First-principles data

Sr2NiCu (11-20) surface in R3m, 8.3 Å film / WC (remark: doubtful: it includes the strain energy of another functional's geometry) / surface energy: 0.97 J/m²
LaVO4 in I41/a, (001) surface, 14.8 Å film / hybrid DFT (HSE06) / surface energy: 0.61 J/m²
LaYInGa (110) surface in F-43m, 10.5 Å film / r²SCAN+SOC / surface energy: 0.93 J/m²
YSc2N3 in Pmmn, (100) surface, 9.7 Å film / DFT (PBEsol) / surface energy: 2.51 J/m²